Q: What does r²SCAN give for LiBC (space group No. 194)?
A: The formation enthalpy is -0.45 eV atom⁻¹.

Q: What does r²SCAN with HSE06 band edges give for a H interstitial (H(i)) in Ge2ON2 (space group No. 36)?
A: The (+1/−1) level relative to the valence band maximum is 3.72 eV and the (+1/−1) level's depth below the conduction band minimum is 0.71 eV.

Task: estimate the r²SCAN result for a B1 ScAs(110) slab (outermost layer half a plane of ScAs, subsurface ScAs).
Answer: isotropic surface stress f (tensile positive) 0.8 N/m

Task: estimate the HSE result for a missing Be atom (v(Be)) in wurtzite BeO.
Answer: zero-phonon energy for electron capture at a centre of charge -1 7.21 eV, reorganisation energy λ for electron capture by a centre of charge -1 1.23 eV, mean phonon energy E_ph for capture of an electron by the -1 charge state 111 meV, Huang–Rhys factor (lower bound) for electron capture in the -1 charge state 11.1, classical electron capture barrier for charge state -1 7.23 eV and luminescence band maximum for radiative capture of an electron by the defect with charge -1 5.97 eV

Task: estimate the HSE result for a missing O atom adjacent to Sn on the Zn site (v(O)–Sn(Zn)) in zincite (ZnO) (remark: Sn_Zn–v_O(+4) may not be converged).
Answer: total magnetic moment in charge state +4 0 Bohr magnetons

Q: What does r²SCAN+rVV10 with HSE06 band edges give for a Te-on-Bi antisite defect (Te(Bi)) in skippenite (Bi2TeSe2) (space group No. 166) (at the defect's most favorable μ limit)?
A: The E_form (E_F at midgap) is 0.56 eV.

Q: What does HSE give for a chemically disordered alloy of MgTe0.896Se0.104 (space group No. 186)?
A: The calculated bandgap energy is 3.25 eV.

Task: estimate the r²SCAN+rVV10 result for Cs2LiGaP2 (space group No. 72).
Answer: Ga–P nearest-neighbor distance 2.44 Å, Li–P nearest-neighbor distance 2.68 Å and Cs–P nearest-neighbor distance 3.46 Å